Crystal; Symmetry; System; Functional; Remark; Result
TiHf2VO8; C222; +2% biaxial strain in the (100) plane, other dimensions held; DFT (r2SCAN); -; "spin polarisation near the Fermi level 98.68 %; largest spin moment on one atom 0.894 μB; mean in-plane stress, positive in tension 7.635 GPa"
Rh4Fe; R-3m; -; DFT (PBEsol); -; spin polarisation near the Fermi level -4.65 %
Mn4Co8Sn3Si; R-3m; -; DFT (r2SCAN); doubtful: the average over energy may be far from the value at the Fermi level itself, and can even change the other way; spin polarisation near the Fermi level 23.86 %
Ce2PdRh5B2; I4/mmm; -; DFT (PBEsol); -; "spin polarisation near the Fermi level 86.26 %; largest spin moment on one atom 0.482 μB"